Simulation summary

Task: estimate the SevenNet-0 (machine-learned potential) result for tetragonal YPdAuAg in I-4m2 (remark: doubtful: it relaxed to a cell whose proportions differ from the given one's by over 8%).
Answer: bulk modulus 88 GPa

Task: estimate the LAK result for the In_Sc^0 defect (site 2 of 2) in trigonal ScInAl2N4 in P3m1 (48-atom cell).
Answer: computed widest gap near the Fermi level 1.450 eV and computed gap between filled and empty levels 1.450 eV

Task: estimate the r²SCAN result for orthorhombic ZrPdGe(0 0 1) surface in Pnma (3.8 Å film).
Answer: mean distance to the nearest neighbour 2.555 Å, distance between the film's outermost nuclei 2.287 Å and shortest distance between two atoms 2.439 Å

Q: What does ωB97X give for the Sb_Se defect (site 4 of 7) in trigonal HfSn3SSe7 in P3m1 (1 in 21) (remark: doubtful: a missing or small moment may come from starting with too little spin, or none)?
A: The computed widest gap near the Fermi level is 0.260 eV, the computed gap between filled and empty levels is 0.000 eV, the net spin moment of the cell is 0.000 μB and the largest spin moment on one atom is 0.000 μB.

Q: What does HSE06 give for tetragonal HfCoSi in I4/mmm?
A: The density of states within about 0.2 eV of the Fermi level is 0.426 states/eV per atom.

Q: What does r²SCAN+SOC give for monoclinic WTaAs3(1 0 0) surface in C2/m (22.1 Å film)?
A: The density of states within about 0.2 eV of the Fermi level is 0.434 states/eV per atom.

Q: What does PBEsol give for the Sr_Mg defect in wurtzite MgTe (1 in 24)?
A: The substitution energy is -0.92 eV.

Task: estimate the PBEsol result for tetragonal BaAu2AlSn in P4/nmm.
Answer: volume 23.7 Å³ per atom